First-principles data

[DFT-r2SCAN] wurtzite-type AlN with scandium on 33.3% of the cation sites, segregated to every second (0001) plane, lowest unconstrained ferroelectric switching pathway identified for 48 f.u., Al₃₂Sc₁₆N₄₈ supercell, zero external stress (remark: not checked against measurements): ferroelectric switching energy barrier = 68.8 meV per formula unit
[r²SCAN+rVV10] Ti-doped polar orthorhombic Hf₀.₅Zr₀.₅O₂ (Pca2₁) with Ti on 6.25% of cation sites, film orientation (001), biaxial strain -1%, one Hf₁₅Zr₁₅Ti₂O₆₄ SQS, switching path: uniform, via tetragonal (remark: not checked against measurements): ferroelectric switching energy barrier = 67.1 meV per formula unit, energy offset of the reversed-polarization state from the starting state, without dopant migration = 2.6 meV per formula unit, spontaneous polarisation along c, taken as half the switched charge = 57.7 μC/cm²
[DFT-PBEsol] wurtzite AlN containing 33.3 at.% gadolinium relative to total cations, (0001) film under +3% biaxial strain, one quasirandom Al₃₂Gd₁₆N₄₈ supercell, lowest of the unconstrained polarization-reversal paths found, 48 f.u. reversed (remark: not checked against measurements): ferroelectric switching energy barrier = 34.0 meV per formula unit
[HSE06 on r²SCAN+rVV10 geometries] HfO₂ in the polar orthorhombic Pca2_1 phase, (111) orientation, 0% biaxial strain, uniform P reversal, polar ↔ spacer layer exchange (remark: not checked against measurements; may be too low, as this method's own top may lie elsewhere; another path to the same state is lower): ferroelectric switching energy barrier = 57.2 meV per formula unit
[DFT-PBEsol] Ge-doped polar orthorhombic ZrO₂ (Pca2₁) with Ge on 6.25% of cation sites, (111) film under +2% biaxial strain, one quasirandom Zr₃₀Ge₂O₆₄ supercell, lowest of the unconstrained polarization-reversal paths found, 32 f.u. reversed (remark: not checked against measurements; the polar phase is strongly distorted; the path passes a structure below both polar states): ferroelectric switching energy barrier = 2.2 meV per formula unit
[DFT-PBEsol] Hf₀.₅Zr₀.₅O₂ in the polar orthorhombic Pca2_1 phase, (001) film with εxx = εyy = -1% in the film plane, one Hf₁₆Zr₁₆O₆₄ SQS supercell, homogeneous reversal, former spacer layers carrying the polarization afterwards and former polar layers acting as spacers (remark: not checked against measurements): ferroelectric switching energy barrier = 61.3 meV per formula unit, spontaneous polarisation along c, taken as half the switched charge = 57.6 μC/cm²
[DFT-r2SCAN] ZrO₂ in the polar orthorhombic Pca2_1 phase, stress-free, uniform polarization reversal with oxygen crossing the cation planes, through Pbcm (remark: not checked against measurements): ferroelectric switching energy barrier = 142.4 meV per formula unit, spontaneous polarisation along c, taken as half the switched charge = 67.8 μC/cm²
[DFT-PBEsol] wurtzite Al0.75Sc0.25N with Ga on 8.33% of the cation sites, (0001) film at -2% biaxial strain, one quasi-random Al32Sc12Ga4N48 cell, lowest unconstrained path found for polarization reversal in 48 formula units (remark: not checked against measurements): ferroelectric switching energy barrier = 84.3 meV per formula unit
[DFT (LDA)] Si-doped polar orthorhombic HfO₂ (Pca2₁) with Si on 6.25% of cation sites, (001) film under -3% biaxial strain, one quasirandom Hf₃₀Si₂O₆₄ supercell, lowest of the unconstrained polarization-reversal paths found, 32 f.u. reversed (remark: not checked against measurements): ferroelectric switching energy barrier = 22.1 meV per formula unit
[HSE06 on r²SCAN+rVV10 geometries] Al,Gd-codoped polar orthorhombic (Pca2_1) ZrO₂ with Al on 3.12% and Gd on 3.12% of the cation sites and compensating vacancies on 1.56% of the O sites, zero stress, single Zr₃₀AlGdO₆₃ SQS, lowest-energy unconstrained switching path found, 32 f.u. reversed (remark: not checked against measurements): ferroelectric switching energy barrier = 13.6 meV per formula unit
[DFT-r2SCAN] vacancy-compensated Ba-doped Pca2₁ ZrO₂, Ba on 3.12% of cation sites and vacancies on 1.56% of O sites, (111) film with εxx = εyy = -1% in the film plane, one Zr₃₁BaO₆₃ SQS supercell, homogeneous reversal, former spacer layers carrying the polarization afterwards and former polar layers acting as spacers (remark: not checked against measurements): ferroelectric switching energy barrier = 49.1 meV per formula unit, energy offset of the reversed-polarization state from the starting state, without dopant migration = 32.7 meV per formula unit, spontaneous polarisation along c, taken as half the switched charge = 48.1 μC/cm²
[HSE06 on r²SCAN+rVV10 geometries] polar orthorhombic (Pca21) Hf0.5Zr0.5O2 with Si on 6.25% of the cation sites and uncompensated vacancies on 3.12% of the O sites, stress-free, one quasi-random Hf15Zr15Si2O62 cell, uniform polarization reversal with oxygen crossing the cation planes, through Pbcm (remark: not checked against measurements; the polar phase is strongly distorted): ferroelectric switching energy barrier = 213.7 meV per formula unit
[HSE06 on r²SCAN+rVV10 geometries] polar orthorhombic (Pca21) ZrO2 with Ca on 3.12% of the cation sites and compensating vacancies on 1.56% of the O sites, (111) film at +1% biaxial strain, one quasi-random Zr31CaO63 cell, lowest unconstrained path found for polarization reversal in 32 formula units (remark: not checked against measurements): ferroelectric switching energy barrier = 22.0 meV per formula unit
[DFT (LDA)] vacancy-compensated Sr-doped Pca2₁ ZrO₂, Sr on 3.12% of cation sites and vacancies on 1.56% of O sites, (001) layer under equibiaxial strain of +2%, one Zr₃₁SrO₆₃ special quasi-random cell, domain-wall-free switching through Pbcm with oxygen displaced across the cation layers (remark: not checked against measurements): ferroelectric switching energy barrier = 126.7 meV per formula unit, energy offset of the reversed-polarization state from the starting state, without dopant migration = -0.1 meV per formula unit, spontaneous polarisation along c, taken as half the switched charge = 65.9 μC/cm²
[DFT (LDA)] polar orthorhombic (Pca21) ZrO2 with Zn on 6.25% of the cation sites and compensating vacancies on 3.12% of the O sites, stress-free, one quasi-random Zr30Zn2O62 cell, uniform polarization reversal with the polar and spacer layers swapping roles (remark: not checked against measurements): ferroelectric switching energy barrier = 28.0 meV per formula unit, energy offset of the reversed-polarization state from the starting state, without dopant migration = 27.9 meV per formula unit, spontaneous polarisation along c, taken as half the switched charge = 43.8 μC/cm²